LDA gives CoNiCuAl2 (P3m1) (at 3 GPa) a DOS near E$_F$ (about ±0.2 eV) of 0.549 states/eV per atom.

EAM (force field) gives WCo$_2$ (Fd$\bar{3}$m) an average volume per atom of 12.8 Å³ per atom.

r²SCAN+rVV10 gives Co$_4$Ta$_2$Si$_3$Ge (Amm2) an average volume per atom of 12.6 Å³ per atom.

r2SCAN predicts that Zn$_2$Hg$_2$SeTe$_3$ (P3m1) has an average volume per atom of 30.6 Å³ per atom.

r2SCAN predicts that Hf$_4$Ni$_3$ (P6/mmm) (at the lattice parameters of Ta$_4$Ni$_3$) has a mean distance to the closest neighbouring atom of 2.545 Å and an average distance from the Hf site to its first coordination shell of 2.890 Å.

PBEsol gives Mo$_6$Ni$_7$ (R$\bar{3}$m) (+1% axial strain in the [1$\bar{1}$00] direction) an average volume per atom of 12.5 Å³ per atom.

r2SCAN predicts that Rb$_2$Pb$_2$PAs (P3m1) has a Debye temperature from elastic constants of 164.1 K.

HLE16 predicts that SrMnIn$_3$ (Pm$\bar{3}$m) (+2% axial strain in the [001] direction) has a magnetization M of 0.00 μB per atom.

HSE06+D3(BJ) gives C$_{12}$H$_6$Se$_6$ (C2/c) a calculated E$_g$ (direct) of 1.678 eV.

r2SCAN gives Ag3Cu2NiSn2 (R3m) (at 12 GPa) a volume change of -8.373 %.

HSE06 gives Ba$_2$TlVO$_6$ (R$\bar{3}$) (remark: doubtful) an electron effective mass m* of 0.31 mₑ.

r²SCAN+D3(BJ)-ATM gives chlorothiazide form I (C$_7$H$_6$ClN$_3$O$_4$S$_2$) (under biaxial strain of +1.5% in the (001) plane) (remark: doubtful) an electron effective mass m* of 4.77 mₑ.

rev-vdW-DF2 gives Al$_3$Se$_2$S (P3m1) (at a pressure of 3 GPa) an average volume per atom of 22.2 Å³ per atom.

HSE06 predicts that Li3NbO4 (P2/c) (remark: doubtful) has a directional harmonic mean hole mass ⟨1/m$_h$*⟩⁻¹ of 1.755 mₑ.

HSEsol predicts that Zr$_2$PdAg$_3$Al$_2$ (P3m1) has a calculated VBM–CBM gap of 0.00 eV.

PBEsol predicts that BaRh$_2$Sn (Pmmn) has a DOS near E$_F$ (about ±0.2 eV) of 0.610 states/eV per atom and a total energy with respect to the R$\bar{3}$m structure of 23.11 meV/atom.

HSE06 predicts that Fe$_2$Rh$_2$Pd$_3$ (R3m) has a magnetization M of 1.31 μB per atom.

PBEsol predicts that PbSnO$_3$ (lead metastannate) (R$\bar{3}$) (remark: doubtful) has a c-axis lattice parameter of 19.02 Å and an avg. NN distance at the Pb site (6 neighbors) of 2.864 Å.

HSE06 predicts that Y$_4$PdCu$_2$Zn (R$\bar{3}$m) has a calculated VBM–CBM gap of 0.00 eV.

PET-OMat-S (machine-learned potential) predicts that CuAsTe (Pbcn) has a formation enthalpy of -0.04 eV/atom.

PET-OMat-S (machine-learned potential) predicts that LiYO$_2$ (P4/nmm) has a bulk modulus B$_0$ of 110 GPa.

r2SCAN predicts that InAl$_5$As$_4$P$_2$ (P3m1) has a strong-absorption onset (α = 10 μm⁻¹) of 3.148 eV, a reflectivity at 589 nm of 27.97 %, a n(589 nm) of 3.245, a k at 589 nm of 0.002, a n(193 nm) of 1.487 and a k at 193 nm of 2.824.

PBEsol predicts that TiRhPtCu (Pmmm) (at a pressure of 1.5 GPa) has an average volume per atom of 13.5 Å³ per atom.

optPBE-vdW predicts that LuHBrI (P$\bar{3}$m1) (P$\bar{3}$m1 atomic arrangement with 10% mixed pairs) has a calculated VBM–CBM gap of 3.25 eV.